DFT results

When the reaction SiF4(g) → SiF3* + F* (dissociative adsorption) at the two atoms of one dimer (bare Si and bare Si) on otherwise Cl-terminated Si(001)-(2×1) (2.36 nm² cell) is calculated with HSE06-D3(BJ)//r2SCAN+rVV10 with a ωB97M-V cluster correction (remark: not checked against measurements), the binding energy of the reactant to the surface (negative if bound) is -0.37 eV and the E_rxn of the product vs. separated reactants is -1.78 eV.